{"formula": "Ru(0001) with one hcp-bound O atom per four top-layer Ru atoms (2×2 periodicity)", "case": "surface Ru atom (bonded to O and 9 Ru, and to O of the adsorbate; 1.1 Å below the adsorbate-free surface's top heavy atom) beside intact adsorbed (3-aminopropyl)triethoxysilane, coverage = 0.57/nm2", "xc": "r²SCAN ΔSCF on r²SCAN+rVV10 geometries", "remark": "its lab check passed, but had no case like this", "Ru 3d5/2 BE (vs. EF, one-point calibration to experiment) [eV]": 280.14, "Ru 3d5/2 binding energy shift relative to the substrate peak [eV]": 0.15, "ΔBE_initial(Ru 3d5/2) vs. substrate peak [eV]": 0.21, "final-state contribution to the Ru 3d5/2 core-level shift relative to the substrate peak [eV]": -0.06}